Computed values

| crystal | method | remark | εs |
|---|---|---|---|
| glassy Te0.55S0.35Ga0.1 | r2SCAN | - | 18.685 |
| amorphous In17Sb9S74 | r2SCAN | - | 11.712 |
| glassy Bi0.55Pb0.27Si0.18O1.45 | r2SCAN | a learned potential made the glass | 19.847 |
| glassy Te0.75Sb0.15Se0.1 | r2SCAN | - | 36.205 |
| amorphous Ge6Te83Se11 | r2SCAN | - | 27.639 |
| amorphous Sb24S76 | r2SCAN | - | 9.750 |
| amorphous Sb20Se67Te13 | r2SCAN | - | 19.059 |
| glassy SiH (atomic ratio Si:H = 88:12, ρ = 2.167 g/cm³) | r2SCAN | a learned potential made the glass; this method missed its lab check | 16.158 |